Simulation summary

Crystal  Space group  System  Theory  Remark  Result  expt.
monoclinic L-histidine (C6H9N3O2)  -  -  LDA  doubtful: it includes the strain energy of another functional's geometry  E_f -0.51 eV/atom  -
Pb3Zn5S6Te2  P3m1  -  HSE06  -  volume per atom 27.3 Å^3/atom  -
tetragonal AgCu3Mo2Ti2  No. 99  -  SCAN  doubtful: it includes the strain energy of another functional's geometry  E_f 0.13 eV/atom  -
MnPtO4  C2/m  -  r2SCAN+D3(BJ)  doubtful  calculated energy gap 1.26 eV  -
cubic Kr  No. 225  at 4 GPa  r2SCAN  doubtful  hole conductivity effective mass (directional harmonic mean) 1.210 m_0  -
tetragonal In2Te3  No. 109  -  LDA  doubtful: it includes the strain energy of another functional's geometry  E_f -0.20 eV/atom  In2Te3 (F-43m): formation enthalpy = -191.7 kJ/mol, or -0.3974 eV/atom
monoclinic Ag2PtSn4  No. 12  -  PET-OMat-S (machine-learned potential)  -  E_f -0.18 eV/atom  -
orthorhombic C6Ta5  No. 65  -  PBEsol  -  E_f -0.20 eV/atom  -
Ga4N2PAs  Cm  -  MS-B86bl  -  density of states within about 0.2 eV of the Fermi energy 0.097 states/eV per atom  -
orthorhombic MoNbW5  No. 42  -1% biaxial strain in the (010) plane  PBEsol  -  volume per atom 15.7 Å^3/atom  -
PdCu5Sn2  Pmm2  -  SevenNet-l3i5 (machine-learned potential)  -  E_f -0.11 eV/atom  -
tetragonal Au5BiNi  No. 123  -  LAK  -  density of states within about 0.2 eV of the Fermi energy 0.483 states/eV per atom  -
tetragonal BiSiTe2Ti2  No. 115  -  BEEF-vdW  -  E_f -0.25 eV/atom  -
triclinic AlC4HfTa2  No. 1  P1 order with 58% unlike pairs  optB88-vdW  doubtful: it includes the strain energy of another functional's geometry  E_f -0.60 eV/atom  -
rhombohedral MoNi4  No. 166  -  PBEsol  -  net spin moment 0.34 μB per atom  -
tetragonal FeIrPt6  No. 139  -  PBEsol+DMFT  -  max. long-lived d moment (PM state) 2.882 μB; highest instantaneous on-site magnetic moment of the d electrons 3.042 μB  -